DFT results

With PBEsol, we obtain for Ga3AlN3As in Pm, No. 6 ((001) biaxial strain, ε = -1.2%) (remark: without LO-TO splitting) an ω_max(Γ) of 636 cm-1.

Calculations on alpha-Bi2Te3 with HSE06+D3(BJ) (remark: without LO-TO splitting) yield an ω_max(Γ) of 153 cm-1. Measurements on it find a highest zone-centre phonon of 134 cm⁻¹ (single crystal, 298 K, A1g Raman mode, bulk, Raman spectroscopy).